DFT results

With GFN1-xTB (tight binding), we obtain for Ge3SiC2 (Cm) (remark: without LO-TO splitting) a maximum zone-center phonon frequency (no LO-TO splitting) of 924 cm^-1.
Calculations on IrMgIn3 (Pm-3m) with GGA-PBEsol (remark: without LO-TO splitting) yield a maximum zone-center phonon frequency (no LO-TO splitting) of 244 cm^-1.